Calculated properties

wurtzite ZnTe (P63mc), Zn on Te's site by r2SCAN+rVV10 with HSE06 band edges => number of singly occupied orbitals in the +2 charge state 0.00, number of singly occupied orbitals in the +1 charge state 1, number of singly occupied orbitals in the 0 charge state 0.00, number of singly occupied orbitals in the -1 charge state 1, number of singly occupied orbitals in the -2 charge state 0.00
NiGeO3(0001) surface (R-3), terminated by Ni over 3 O, from the bulk band edges by HSE06 => valence band maximum below the vacuum level 6.42 eV
Ta2Pt3Se8 (Pbam), interstitial Se, in the growth that favours it most by r2SCAN with HSE06 band edges (remark: further charges may be stable) => midgap formation energy 1.61 eV
RbCdCO3F(0001) surface (P-6m2), terminated by half a layer of RbF over CdCO3, from the bulk band edges by r2SCAN => E_vac − E_CBM 2.51 eV
Zn0.625Cd0.375Te (P63mc), randomly substituted solid solution by r2SCAN+rVV10 => mixing enthalpy 10.1 meV atom⁻¹, regular-solution interaction parameter 0.086 eV per shared site, density ρ 5.75 g/cc, volume expansion relative to Vegard's rule -0.2 %
wurtzite-stannite ZnCu2GeS4, Cu-site Mg, defect formation energy minimized over growth conditions by r2SCAN with HSE06 band edges => formation energy in the +1 charge state with the Fermi level at the valence band maximum 0.06 eV
Mn2Sr3O8(01-15) surface (R-3m), terminated by O over 2 O, from the bulk band edges by r2SCAN+U => E_vac − E_CBM 3.71 eV
CdZnSe2 (P-4m2), F on Se's site, in the growth that favours it most by r2SCAN+rVV10 with HSE06 band edges => formation energy in the +1 charge state with the Fermi level at the valence band maximum 0.16 eV, formation energy in the 0 charge state with the Fermi level at the valence band maximum 1.71 eV, formation energy in the -1 charge state with the Fermi level at the valence band maximum 2.93 eV
In0.208Ga1.792O3 (R-3c), randomly substituted solid solution by r2SCAN => V/N 10.0 Å3/atom
Ga2CuAsSe2 (I-4m2), Se-site N, defect formation energy minimized over growth conditions by r2SCAN with HSE06 band edges => formation energy in the 0 charge state with the Fermi level at the valence band maximum 2.74 eV, formation energy in the -1 charge state with the Fermi level at the valence band maximum 2.79 eV
V2O5 (Cc), interstitial O by HSE06 => trap level E_t − E_v (+3/+2) 0.75 eV, trap depth E_c − E_t (+3/+2) 2.23 eV, trap level E_t − E_v (+2/0) 2.00 eV, trap depth E_c − E_t (+2/0) 0.98 eV, trap level E_t − E_v (0/-2) 2.27 eV, trap depth E_c − E_t (0/-2) 0.71 eV
bixbyite In2O3 (Ia-3), C on O's site next to interstitial H by PBE0 (remark: C_O–H_i(+7) may not be converged) => metastable trap level E_t − E_v (+7/+6) 1.53 eV
TaFeTe3 (P21/m), Fe/Ta site exchange, charge: 0 by r2SCAN+rVV10 => defect formation energy E_form of a closely spaced antisite pair 1.59 eV
ZnBi2O5 (Pbca), Zn vacancy diffusion, ion charge: 2, path: the easiest by r2SCAN on a learned potential's paths => E_mig 0.94 eV
Pu3TeBr7 (P3m1) by r2SCAN+rVV10 => vacuum level difference between the two sides of the monolayer 0.38 eV, net magnetic moment of the monolayer 15 μB per formula unit, single-layer thickness (outermost atoms, center to center) 3.48 Å, single-layer strain on separation from the parent crystal 0.5 %, stacking period per layer in the parent crystal 6.41 Å, nearest atom-pair distance across the interlayer gap 3.93 Å
LiSi2N3 (Cmc21), N-site C, Wyckoff position 8b at (0.2, 0.36, 0.13) by r2SCAN with HSE06 band edges => FWHM at room temperature of the luminescence from electron capture by a centre of charge 0 0.65 eV
Si2N2O (Cmc21), N vacancy paired with N-site C by r2SCAN (remark: C_N–v_N can rearrange into a lower defect; at or just beyond a band edge in HSE06) => trap level E_t − E_v (-2/-3) 6.06 eV
SrSbAsO6(10-10) surface (P312), terminated by 2 O over As, from the bulk band edges by HSE06 => E_vac − E_CBM 4.73 eV
CuAsO4 (C2/m), O-site C, 4i site at (0.44, 0, 0.14), in equilibrium with the host's decomposition products by r2SCAN+rVV10 with HSE06 band edges (remark: further charges may be stable) => midgap formation energy 5.71 eV
YOF (Pnma), F vacancy by r2SCAN with HSE06 band edges (remark: further charges may be stable) => trap level E_t − E_v (+1/0) 4.40 eV, trap depth E_c − E_t (+1/0) 2.25 eV, trap level E_t − E_v (0/-1) 5.24 eV, trap depth E_c − E_t (0/-1) 1.42 eV
HfZrO4 (Pc), Ga on Hf's site, an ordered alloy by PBE0 (remark: the host may rearrange around Ga_Hf(+1)) => trap level E_t − E_v (+1/0) 0.93 eV
cubic SnBaO3 (Pm-3m), O-site N, defect formation energy minimized over growth conditions by r2SCAN with HSE06 band edges => midgap formation energy 2.84 eV
Ge8Se7S (P-1), S on Ge's site, site 2i at 0.35 0.46 0.12 by r2SCAN+rVV10 with HSE06 band edges (remark: further charges may be stable) => trap level E_t − E_v (0/-2) 0.66 eV, trap depth E_c − E_t (0/-2) 0.75 eV
Nb7TaLi8O24 (R3), neutral Nb vacancy, Wyckoff position 9b (0.17, 0.83, 0.11), in the Nb-rich limit by r2SCAN => defect formation energy without geometry optimisation 19.62 eV, variation of the total magnetic moment 1 μ_B